Computed values

crystal  symmetry  case  functional  result
V4Ru3Pt2  C2/m  -  r²SCAN  magnetisation 0.20 T; spin polarisation at Fermi level 22 %
CrPd$_{5}$Se  P4/mmm  -  r²SCAN  mean Bader basin volume (Cr) 11.0 Å³; mean Bader basin volume (Pd) 16.8 Å³; mean Bader basin volume (Se) 16.4 Å³
Ba$_{3}$FeSn$_{2}$O$_{9}$  P$\bar{3}$m1  -  r2SCAN+U  net magnetic moment 0.27 μB/atom
C$_{26}$H$_{40}$P$_{2}$  P$\bar{1}$  -  r2SCAN+rVV10  theoretical least direct gap 3.62 eV
Ba$_{8}$PtAu$_{4}$  R$\bar{3}$m  -  r²SCAN  volume 44.4 Å³/atom
CsMg$_{4}$Pb$_{2}$  R$\bar{3}$m  -  r²SCAN  interband ε2 (3 eV) 14; interband ε2 (5 eV) 2.1
C$_{7}$H$_{10}$F$_{6}$O$_{3}$  P2$_{1}$  -  r2SCAN+rVV10  nearest neighbours (H–O) 0.98 Å; nearest neighbours (C–H) 1.09 Å; nearest neighbours (C–F) 1.34 Å
Rb$_{2}$Y$_{2}$PaTe$_{6}$  C2/m  -  r2SCAN+rVV10  mean electron effective mass 2.70 m_e
Mg$_{2}$Pt$_{9}$Sb  P4/mmm  121Sb Mössbauer effect  r²SCAN  isomer shift against InSb (Sb) -0.10 mm/s; quadrupole coupling (Sb) -2.68 mm/s; field gradient Vzz (Sb) 6.11 ×10²¹ V/m²; field gradient's asymmetry (Sb) 0.00
beta1-Cu$_{3}$Al  -  -  r²SCAN  permittivity at 633 nm (ε1) -13; permittivity at 633 nm (ε2) 1.3
Sr$_{4}$CaMn$_{2}$O$_{6}$S$_{2}$  P$\bar{4}$m2  -  r²SCAN  bulk over shear modulus 2.56; longitudinal sound speed 5.56 km/s; transverse sound speed 2.81 km/s; mean sound speed 3.16 km/s; Debye temperature 367 K; minimum lattice thermal conductivity 0.95 W/(m K)
PdGa4  P-421c  -  r²SCAN  electrons per atom (filled shells, Pd 4d) 9.2; band centre from the Fermi level (filled shells, Pd 4d) -4.03 eV; electrons per atom (filled shells, Ga 4s) 1.2; band centre from the Fermi level (filled shells, Ga 4s) -6.01 eV; electrons per atom (filled shells, Ga 4p) 1.9; band centre from the Fermi level (filled shells, Ga 4p) -4.37 eV